DFT results

r2SCAN+rVV10 gives BaSrO₄ (P4/mmm) a formation energy from the elements of -2.13 eV/atom.
DFT-r2SCAN predicts that Bi₄Pd₃Ce₃ (I-43d) has a formation energy from the elements of -0.89 eV/atom.
r2SCAN+rVV10 gives La₂I₅Br (Pm) a formation energy from the elements of -1.84 eV/atom.
DFT-r2SCAN predicts that Zn₄Cu₂IrRu (Amm2) has a formation energy from the elements of -0.14 eV/atom.
DFT-PBE gives KCuZnTe2 (I-4m2) a formation energy from the elements of -0.52 eV/atom.
DFT-r2SCAN predicts that PtCoFe (P-3m1) has a formation energy from the elements of -0.13 eV/atom.
DFT-r2SCAN gives Pd₂LiRb₃O₄ (P2/m) a formation energy from the elements of -1.11 eV/atom.
DFT-PBE predicts that La2Pd2In (P4/mbm) has a formation energy from the elements of -0.84 eV/atom.